formula & space group & system & functional & result & observed \\
\hline
CaCu2P2 & I4/mmm & - & r2SCAN, from the optical spectrum & plasma frequency of the conduction electrons 2.92 eV & - \\
ordered Sn0.5Ge0.5Se & #8 & - & rev-vdW-DF2 & crystal density 5.74 g/cm^3; E_hull (compound itself excluded from the hull) 13 meV/atom & - \\
WO(SeO3)2 & #1 & - & a learned potential, harmonic, on a structure that the potential relaxed and DFT didn't & MLIP-predicted lowest ω_opt(Γ) (< 0 if imaginary) 71 1/cm; ML-potential frequency of the top Gamma-point phonon excluding the LO shift 983 1/cm; lowest phonon frequency at cell-doubling wavevectors from a machine-learning potential (negative if imaginary) -32 1/cm; frequency of the most unstable phonon mode with a machine-learned interatomic potential (negative, or 0 if all modes are stable) -32 1/cm; highest phonon wavenumber calculated with a machine-learning force field 1050 1/cm & - \\
Ra2NI & #164 & - & r2SCAN+rVV10 & cell volume per atom 33.3 Å³/atom & - \\
Bi2HgSe2Br4 & #12 & - & r²SCAN & cell volume per atom 30.5 Å³/atom & - \\
Nb-Os compound Nb3Os & #123 & - & r²SCAN & crystal density 11.60 g/cm^3; E_hull (compound itself excluded from the hull) 26 meV/atom; cohesive energy per atom 7.14 eV atom⁻¹; DOS at the Fermi level 0.42 per eV per atom & Nb3Os (Pm-3n): density = 11.59 g/cm³ \\
PbAlIO6 & #149 & - & r²SCAN & net magnetic moment μ 0.00 μB/atom & - \\
silver aluminum telluride (AgAlTe2) & #115 & - & r2SCAN+rVV10 & crystal density 5.36 g/cm^3; E_hull (compound itself excluded from the hull) 30 meV/atom; cohesive energy per atom 3.35 eV atom⁻¹ & - \\
Zr3Po3Cl14 & #1 & - & HSE06+D3 & calculated E_g 1.76 eV & - \\
Au2BrCl & Pmma & gap: HSE06, wavelength: 589, thickness: 500 & an independent-particle absorption spectrum (r2SCAN+rVV10, shifted to HSE06's gap) & calculated blueshift of the optical absorption onset from the electronic band gap 0.48 eV; spread of the absorption onset energy E_onset between polarisations 0.38 eV; α at λ = 589 nm 0.00 per μm; photovoltaic efficiency limit for an absorber thickness of 500 nm 3.7 %; refractive index at a wavelength of 589 nm 2.49; birefringence at a wavelength of 589 nm 0.233 & - \\
Pb2OF2 & #72 & - & HSE & calculated smallest direct band-gap energy E_g,dir 4.11 eV & - \\
cubic BSb & - & - & r²SCAN & ε_∞ 10.82; lowest Γ-point optical vibrational wavenumber 599 1/cm; max. Gamma-point phonon frequency (incl. LO/TO splitting) 614 1/cm; reciprocal effective permittivity for polarons (1/ε∞ − 1/ε0) 0.0047 & - \\
potassium calcium antimonide (KCaSb) & #129 & - & r2SCAN+rVV10 & calculated E_g 1.92 eV & - \\
lithium aluminum fluoride (Li3AlF6) & #146 & - & GGA-PBEsol & formation enthalpy -3.22 eV atom⁻¹ & Li3AlF6 (B): formation enthalpy = -808.7 kcal/mol (298 K) \\
lead yttrium copper sulfide (PbYCuS3) & #63 & - & r2SCAN, of the electrons alone, at long wavelengths & birefringence 0.187; n 2.950 & - \\
lithium uranium oxide (Li3UO4) & #139 & - & r2SCAN+U & crystal density 6.41 g/cm^3; E_hull (compound itself excluded from the hull) -37 meV/atom & - \\
sodium cadmium tantalum oxide (Na3Cd2TaO6) & #12 & - & HSE & calculated E_g 3.77 eV & - \\
Cs-Au-Zn compound CsAu2Zn & #166 & wavelength: 633, thickness: 10 & r2SCAN+rVV10 & lowest of the three principal plasma energies 1.52 eV; intermediate-to-maximum principal plasma frequency ratio 1; power reflection coefficient at 633 nm 65 %; negative of the ratio of the real to the imaginary part of the permittivity at 633 nm 1.76; lightness L* 83; a* (CIE 1976 L*a*b*) 0.00 & - \\
barium magnesium nitride (BaMg2N2) & #164 & - & r²SCAN & crystal density 4.52 g/cm^3; E_hull (compound itself excluded from the hull) 71 meV/atom; cohesive energy per atom 3.75 eV atom⁻¹ & - \\
Zr-Re-Tc compound ZrReTc & #74 & - & r²SCAN & crystal density 12.08 g/cm^3; E_hull (compound itself excluded from the hull) 30 meV/atom; cohesive energy per atom 6.85 eV atom⁻¹; DOS at the Fermi level 1.07 per eV per atom & - \\
tungsten gallium germanide (WGa2Ge) & #136 & - & GGA-PBE & formation enthalpy 0.05 eV atom⁻¹ & - \\
W-Mo-Tc compound WMo2Tc & #225 & - & r²SCAN & crystal density 12.77 g/cm^3; cohesive energy per atom 6.31 eV atom⁻¹; DOS at the Fermi level 0.977 per eV per atom & - \\
potassium thallium chloride (KTlCl4) & #88 & - & r2SCAN+rVV10 & crystal density 3.62 g/cm^3; E_hull (compound itself excluded from the hull) -4 meV/atom; cohesive energy per atom 2.84 eV atom⁻¹ & - \\
Si6ICl2 & #12 & - & HSE & calculated E_g 1.66 eV & - \\